Calculated properties

HSE06-D3(BJ)//r2SCAN+rVV10 with a ωB97M-V cluster correction predicts that the reaction O-SnBr3* + NH3 → O-SnBr2(NH2)* + HBr (co-reactant's ligand exchange; following O-H* + SnBr4 → O-SnBr3* + HBr; the grafted Sn is bonded to one O of the surface) on α-cristobalite SiO2(101) with 4.9 single silanols per nm² (1.63 nm² cell) (remark: r2SCAN+rVV10 missed its lab check on barriers) has an activation barrier (from the adsorbed state) of 1.64 eV, a transition-state energy (relative to the separated reactants) of 0.43 eV, a reverse barrier (from the adsorbed products) of 0.07 eV and an overall barrier (largest rise from any state to a later one, desorption included) of 1.95 eV. HSE06-D3(BJ)//r2SCAN+rVV10 with a ωB97M-V cluster correction predicts that the etch step (*Ge)2(*GeH)Ge• + HCl(g) → (*Ge)2(*GeH)GeCl + H(g) (the dangling bond taking Cl from HCl) on H-Ge(100) surface (2×1, 1 H on each dimer atom) (lateral cell size: 1.28 nm²) (remark: r2SCAN+rVV10 missed its lab check on barriers; semilocal DFT tends to lower or remove radicals' barriers) has an activation barrier (from the adsorbed state) of 1.30 eV, a transition-state energy (relative to the separated reactants) of 1.09 eV, a reverse barrier (from the adsorbed products) of 0.22 eV and an overall barrier (largest rise from any state to a later one, desorption included) of 1.30 eV.